formula; space group; case; method; result
orthorhombic MnCr₂; Cmcm, #63; -1.6% biaxial strain in the (010) plane; r2SCAN+rVV10; atomic volume 10.8 Å3/atom
monoclinic Mo₂VNb₅; C2, #5; -4.5% uniaxial strain along [100], other dimensions held; DFT-PBEsol; calculated electronic band gap 0.00 eV